Calculated properties

At the r2SCAN level, AlO₁₂Re₃ (213̄1) in R3, #146 (remark: may be polar) shows a surface energy of 0.38 J m-2. According to r2SCAN+rVV10, HgSe₄SiZn (100) in I4̄, #82 has a surface energy of 0.41 J m-2. According to PBEsol, CaRh₂Si₂ (104) in I4/mmm, #139 has a surface energy of 1.56 J m-2. According to r2SCAN+rVV10, the (001) surface of RuN3F2 in P-1 has a surface energy of 0.10 J m-2. According to r2SCAN+rVV10, Cu₅SnTh (101) in Pnma, #62 has a surface energy of 1.67 J m-2. According to r2SCAN, Fe₃GaMn (123̄) in P2₁/m, #11 has a surface energy of 2.00 J m-2. According to r2SCAN+rVV10, F₆GeSi (100) in C2/c, #15 has a surface energy of 0.39 J m-2. At the r2SCAN+rVV10 level, BrCl₅Cs₂ (110) in P2₁/m, #11 shows a surface energy of 0.21 J m-2. At the r2SCAN+rVV10 level, IrSc₃ (001) in Cmcm, #63 shows a surface energy of 1.34 J m-2. According to r2SCAN+rVV10, the (101) facet of schiavinatoite (BNbO₄) has a surface energy of 1.13 J m-2. According to r2SCAN, Cu₂InSc₂ (001) in P4/mbm, #127 has a surface energy of 1.54 J m-2. At the r2SCAN+rVV10 level, chalcopyrite As₂MgSn (102) in I4̄2d, #122 shows a surface energy of 0.79 J m-2. According to r2SCAN+rVV10, Ba₃Bi₂O (111) in Cmcm, #63 has a surface energy of 0.51 J m-2. At the r2SCAN level, CuOZr₃ (131) in Cmcm, #63 shows a surface energy of 1.82 J m-2. According to r2SCAN+rVV10, AsS₃Tl₃ (112̄3) in R3m, #160 has a surface energy of 0.30 J m-2. According to r2SCAN, InNb₄O₆ (001) in P4/mmm, #123 has a surface energy of 0.56 J m-2.